First-principles data

r²SCAN + T-matrix and Boltzmann transport gives an iridium dopant on a carbon site (Ir(C)) in 4H-SiC (4H polytype, quasicubic carbon site, +1 charge state, defect density 1 × 10²⁰ cm⁻³, without phonon-electron scattering, orientational average) (remark: this method missed its lab check on dopants that give free carriers; the defect's scattering is probably a little low) a lattice thermal conductivity at 300 K with defect scattering from force-constant changes only of 249 W/mK.